Within r2SCAN-D4//ωB97X-D3(BJ), the gas-phase reaction CoCp(CO) + SiH3NHSiH3 → CoH(N(SiH3)2)Cp(CO) (second reactant: a molecular model of an imide bridge; surface modeled: silicon nitride) (remark: not checked against measurements) is found to have an enthalpy of reaction at 298 K of -20.8 kJ mol⁻¹.
the protolytic elimination of H₂ from RhH(CO)₄ + HI to form RhI(CO)₄ in the gas phase was studied in PW6B95-D3(BJ)//ωB97X-D3(BJ) (remark: the same calculation in ωB97M-V missed its lab check on transition metals' reaction enthalpies), where its enthalpy of reaction at 298 K equals -44.9 kJ mol⁻¹.
Within CCSD(T)//PBE0-D3(BJ), the gas-phase reaction SiMe2(NMe2)2 + H2O → SiMe(NMe2)2(OH) + CH4 is found to have a reaction enthalpy at 298 K of -116.4 kJ mol⁻¹.
the gas-phase reaction cyclo[C(CO)CHCHCHCH] → cyclo[CCHCHCHCH] + CO was studied in optB88-vdW//PBE0-D3(BJ) (remark: not checked against measurements), where its reaction enthalpy at 298 K equals 349.8 kJ mol⁻¹.
the gas-phase reaction Al(CH3)2Cp → Al(CH2)Cp + CH4 was studied in RPBE//PBE0-D3(BJ) (remark: not checked against measurements), where its reaction enthalpy at 298 K equals 190.4 kJ mol⁻¹.
Within r2SCAN-D4//ωB97X-D3(BJ), the gas-phase ligand exchange Cu(P(CH3)3)(acac) + AlH3 → CuH(P(CH3)3) + AlH2(acac) (acac: acetylacetonate) (remark: not checked against measurements) is found to have an enthalpy of reaction at 298 K of -134.6 kJ mol⁻¹.
the gas-phase ligand-exchange reaction RhF₆ + SiH₂Cl₂ → RhClF₅ + SiH₂ClF was studied in r2SCAN-D4//ωB97X-D3(BJ) (remark: not checked against measurements), where its enthalpy of reaction at 298 K equals -73.9 kJ mol⁻¹.
Within ωB97M-V//ωB97X-D3(BJ), the gas-phase reaction between MoO₂Br₂ and atomic H yielding MoO₂Br and HBr by abstraction (remark: this method missed its lab check on transition metals' reaction enthalpies) is found to have an enthalpy of reaction at 298 K of -28.1 kJ mol⁻¹, a ΔG of reaction at 100 °C and 1 bar of -49.8 kJ mol⁻¹, a ΔG of reaction at 200 °C and 1 bar of -55.3 kJ mol⁻¹, a ΔG of reaction at 300 °C and 1 bar of -60.6 kJ mol⁻¹ and a ΔG of reaction at 400 °C and 1 bar of -65.6 kJ mol⁻¹.
the gas-phase reaction HfI4 + HOSiH2OSiH2OH → Hf(OSiH2OSiH2OH)I3 + HI (second reactant: a molecular model of a pair of neighbouring silanols; surface modeled: silica) was studied in PW6B95-D3(BJ)//ωB97X-D3(BJ) (remark: not checked against measurements; the new group bends back onto the metal, which a surface may not allow), where its enthalpy of reaction at 298 K equals -65.0 kJ mol⁻¹.
Within r2SCAN+rVV10//PBE0-D3(BJ), the gas-phase reaction Ru(cymene)(tmm) → Ru(cymene) + tmm (cymene: p-cymene, tmm: trimethylenemethane) (remark: not checked against measurements; a species has a lower, rearranged form) is found to have a reaction enthalpy at 298 K of 483.9 kJ mol⁻¹.
Within CCSD(T)//PBE0-D3(BJ), the gas-phase reaction Al(EtCp)(CH3)2 → Al(CH3)2 + EtCp (remark: not checked against measurements) is found to have a reaction enthalpy at 298 K of 328.5 kJ mol⁻¹.
Within optB88-vdW//PBE0-D3(BJ), the gas-phase reaction CH3CH(CH3)CH3 → CH3CHCH3 + CH3 is found to have a reaction enthalpy at 298 K of 348.9 kJ mol⁻¹.
the gas-phase reaction SnH3(NMe2) → SnH4 + MeN=CH2 was studied in ωB97M(2)//PBE0-D3(BJ) (remark: not checked against measurements), where its reaction enthalpy at 298 K equals 79.6 kJ mol⁻¹.
Within ωB97M-V//PBE0-D3(BJ), the gas-phase reaction Al(tBu)3 + HF → Al(tBu)2F + isobutane is found to have a reaction enthalpy at 298 K of -220.6 kJ mol⁻¹, a G(products) − G(reactants) at 298 K and 1 bar of -235 kJ mol⁻¹, a G(products) − G(reactants) at 500 K and 1 bar of -245 kJ mol⁻¹ and a G(products) − G(reactants) at 700 K and 1 bar of -253 kJ mol⁻¹.
Within r2SCAN-D4//ωB97X-D3(BJ), the gas-phase ligand-exchange reaction MoOCl₄ + AlI₃ → MoOCl₃I + AlClI₂ (remark: not checked against measurements) is found to have an enthalpy of reaction at 298 K of -9.3 kJ mol⁻¹.
Within CCSD(T)//PBE0-D3(BJ), the gas-phase reaction Al(CH2CHCH2)(C2H5)2 → AlH(CH2CHCH2)(C2H5) + C2H4 (remark: the same calculation in ωB97M-V missed its lab check) is found to have a reaction enthalpy at 298 K of 114.4 kJ mol⁻¹.
Within CCSD(T)//PBE0-D3(BJ), the gas-phase reaction SeH(OSiMe3) → Se + SiMe3(OH) (remark: not checked against measurements) is found to have a reaction enthalpy at 298 K of 79.9 kJ mol⁻¹.
Within CCSD(T)//PBE0-D3(BJ), the gas-phase reaction ZnH2 + HF → ZnHF + H2 (remark: not checked against measurements) is found to have a reaction enthalpy at 298 K of -73.3 kJ mol⁻¹.
Within r2SCAN+rVV10//PBE0-D3(BJ), the gas-phase reaction Al(CH3CH(CH2)CH3)2(Me-amd) → Al(CH3NC(CH2)NCH3)(CH3CH(CH2)CH3) + CH3CH(CH3)CH3 (Me-amd: N,N'-dimethylacetamidinate) (remark: not checked against measurements) is found to have a reaction enthalpy at 298 K of 132.6 kJ mol⁻¹.
Within ωB97M(2)//PBE0-D3(BJ), the gas-phase reaction HN(CH3)2 → CH3NH + CH3 is found to have a reaction enthalpy at 298 K of 344.9 kJ mol⁻¹.
Within RPBE//PBE0-D3(BJ), the gas-phase reaction Al(acac)I2 → Al(CH3C(O)CHC(CH2)O)I2 + H (acac: acetylacetonate) (remark: not checked against measurements) is found to have a reaction enthalpy at 298 K of 359.1 kJ mol⁻¹.
the gas-phase reaction GeEt4 + NH3 → GeEt3(NH2) + C2H6 was studied in ωB97M(2)//PBE0-D3(BJ) (remark: not checked against measurements), where its reaction enthalpy at 298 K equals -24.7 kJ mol⁻¹.
the gas-phase ligand exchange PtCl2(CO)2 + BH3 → PtHCl(CO)2 + BH2Cl was studied in r2SCAN-D4//ωB97X-D3(BJ) (remark: not checked against measurements), where its enthalpy of reaction at 298 K equals -72.9 kJ mol⁻¹.
Within ωB97M-V//PBE0-D3(BJ), the gas-phase reaction Sn(OMe)4 + H2S → Sn(OMe)3(SH) + MeOH (remark: not checked against measurements) is found to have a reaction enthalpy at 298 K of -39.9 kJ mol⁻¹, a G(products) − G(reactants) at 298 K and 1 bar of -47 kJ mol⁻¹, a G(products) − G(reactants) at 500 K and 1 bar of -53 kJ mol⁻¹ and a G(products) − G(reactants) at 700 K and 1 bar of -59 kJ mol⁻¹.
the gas-phase reaction Zr(tBu)(OMe)3 → ZrH(OMe)3 + Me2C=CH2 was studied in ωB97M-V//PBE0-D3(BJ) (remark: not checked against measurements), where its reaction enthalpy at 298 K equals 89.3 kJ mol⁻¹, its G(products) − G(reactants) at 298 K and 1 bar equals 39 kJ mol⁻¹, its G(products) − G(reactants) at 500 K and 1 bar equals 3 kJ mol⁻¹ and its G(products) − G(reactants) at 700 K and 1 bar equals -34 kJ mol⁻¹.
Within r2SCAN+rVV10//PBE0-D3(BJ), the gas-phase reaction CH3CHCHCCH → CH3CCCCH + H2 (remark: not checked against measurements) is found to have a reaction enthalpy at 298 K of 161.0 kJ mol⁻¹.
the gas-phase reaction Al(N(CH3)2)2Br → Al(N(CH3)2)Br + N(CH3)2 was studied in r2SCAN+rVV10//PBE0-D3(BJ) (remark: not checked against measurements), where its reaction enthalpy at 298 K equals 345.7 kJ mol⁻¹.
the gas-phase reaction Al(C2H5)2I → AlH(C2H5)I + C2H4 was studied in rev-vdW-DF2//PBE0-D3(BJ) (remark: the same calculation in ωB97M-V missed its lab check), where its reaction enthalpy at 298 K equals 118.0 kJ mol⁻¹.
the gas-phase reaction ZnCl2 + H2S → ZnCl(SH) + HCl was studied in ωB97M-V//PBE0-D3(BJ) (remark: not checked against measurements), where its reaction enthalpy at 298 K equals 30.8 kJ mol⁻¹, its G(products) − G(reactants) at 298 K and 1 bar equals 28 kJ mol⁻¹, its G(products) − G(reactants) at 500 K and 1 bar equals 25 kJ mol⁻¹ and its G(products) − G(reactants) at 700 K and 1 bar equals 23 kJ mol⁻¹.
Within CCSD(T)//ωB97X-D3(BJ), the gas-phase reaction Al(CH3CH(CH3)O)(CH3)2 + Si(OH)3(Si(OH)3) → Al(Si(OH)3)(CH3)2 + Si(OH)3(OCH(CH3)2) (second reactant: a molecular model of an oxygen vacancy, which is an Si-Si bond; surface modeled: silica) (remark: not checked against measurements; the pair has a much lower bound form, so the molecule may stay on the site instead) is found to have an enthalpy of reaction at 298 K of 20.4 kJ mol⁻¹.
Within CCSD(T)//ωB97X-D3(BJ), the homogeneous gas-phase silylation step MoCl₄ + Si₂H₆ → Mo(SiH₃)Cl₃ + SiH₃Cl (remark: not checked against measurements) is found to have an enthalpy of reaction at 298 K of -15.5 kJ mol⁻¹.
Within rev-vdW-DF2//PBE0-D3(BJ), the gas-phase reaction TaCl3 → TaCl2 + Cl (remark: a ground state's spin is unsure) is found to have a reaction enthalpy at 298 K of 479.3 kJ mol⁻¹.